Calculated properties

r2SCAN+SOC run on AgMgSe4Zn2 (P1) (remark: doubtful: it includes the strain energy of another functional's geometry) finished: energy of formation = -0.73 eV per atom
MACE-MPA-0 (machine-learned potential) run on Au7In2Ni2 (Immm) finished: energy of formation = -0.03 eV per atom
DFT (PBEsol) run on GaSnBi2 (Fm-3m) finished: energy of formation = 0.09 eV per atom
PET-OMAD-S (machine-learned potential) run on Ag4Au2Sn3 (P-1) finished: energy of formation = -0.06 eV per atom